## Lu2UO6 (space group P42/mnm)
r2SCAN results
energy of formation: -3.65 eV per atom

## Ba2SrB6S12 (space group R-3)
r2SCAN results
density: 2.72 g/cm³
cohesive energy: 4.87 eV/atom

## ScY7O12 (space group C2/c, #15)
r2SCAN+rVV10 results
bulk modulus: 154 GPa

## IrLa2I2 (space group R-3m, #166)
r2SCAN results
volume: 36.0 Å³ per atom

## ScAsO3 (space group P6322, #182)
r2SCAN+rVV10 results
shear modulus: 27 GPa
Young's modulus: 68 GPa

## Cs4SnGeSi2 (space group C2/c)
the study of doping limits (r2SCAN+rVV10, against HSE06's band edges) results
p-type doping limit above the valence-band top: -0.19 eV
n-type doping limit below the conduction-band bottom: -0.37 eV
higher doping limit: -0.19 eV

## Ta4Cu3O12 (space group C2/m, #12), (001)-oriented surface
r2SCAN results
work function: 5.42 eV

## inverse perovskite BaLiF3, (100)-oriented surface
r2SCAN results
surface energy: 0.77 J/m²

## Zr2Ge2SbTe (space group P4/nmm, #129)
r2SCAN results
density: 7.16 g/cm³
cohesive energy: 4.77 eV/atom
states at Fermi level: 0.223 per eV per atom

## TiMg3LaKSb2TeO15 (space group P-3, #147)
r2SCAN results
net moment: 0.00 μB per atom

## PtBaO3 (space group Pnma, #62)
HSE06 results
theoretical band gap: 3.70 eV

## Zr4Hf2SiBr12 (space group P-1, #2), (001)-oriented surface
r2SCAN+rVV10 results
surface energy: 0.23 J/m²